First-principles data

Formula, Space group, Method, Result
Sc6As2PTe3, C2/m, r2SCAN, electronic density of states N(EF) with SO coupling 0.42 per eV per atom
P5N5Br10, P-1, r²SCAN+rVV10, mean P Bader volume 6.6 Å3; mean N Bader volume 18.0 Å3; mean Br Bader volume 37.7 Å3
Ti2NiCaO6, C2/c, HSE06, calculated E_gap 4.32 eV
GaCoY, Pnma, r2SCAN, density of states at the Fermi level 0.59 per eV per atom